Computed values

LC-ωPBE-D3(BJ)/SMD//B3LYP-D4 with no outer waters predicts that the aqueous conversion of [In(C2H6O7P2)(OH)(H2O)3] (octahedral, singlet, ligand bound by 2 phosphoryl O, protonated at alcohol O and phosphoryl O ×2) to [In(C2H5O7P2)(H2O)4] (pentagonal bipyramidal, singlet, ligand bound by 3 phosphoryl O, protonated at alcohol O and phosphoryl O) (balanced by liquid water; ligand, in any protonation state: 1-hydroxyethane-1,1-diphosphonate) (remark: not checked against measurements) has a standard Gibbs free energy change at 25 °C of 22.8 kJ mol⁻¹.

ωB97M-V/SMD//B3LYP-D4 with 12 explicit outer waters and a learned potential's vibrations gives the aqueous conversion of [In(CH5N)(H2O)5]³⁺ (octahedral, singlet, ligand bound by 1 amine N) to [In(CH5N)(H2O)6]³⁺ (pentagonal bipyramidal, singlet, ligand bound by 1 amine N) (balanced by liquid water; ligand, in any protonation state: methylamine) (remark: not checked against measurements; unsure by about 10 kJ/mol) a standard Gibbs free energy change at 25 °C of 32.0 kJ mol⁻¹.